Computed values

Formula & Symmetry & Functional & Calculated E$_{gap}$ [eV] \\
\hline
BaCa2(CO3)2F2 & Cmcm & r2SCAN+rVV10 & 5.39 \\